DFT results

When TaTiMoPd (space group P4mm) is calculated with RPA@r2SCAN, the formation energy is -0.30 eV/atom.